methylated a-SiO₂ (SiOCH model) with 2.8 Si-CH₃ and 1.4 OH per nm², pentakis(dimethylamido)tantalum adsorbed on a full inhibitor layer of acetic acid (bound by AcOH + OH* → C2H3O2* + H2O; 0.7 per nm²), 1.45 nm² slab cell, gas phase at 10 Pa | transition-state theory on ωB97M-V//r²SCAN+rVV10 (remark: not checked against measurements; one patch of a glass that a learned potential made; the slab may have a lower form; with estimated vibrations) | log10 of the equilibrium fractional coverage by the intact molecule, ignoring reactions (250 °C) -9.5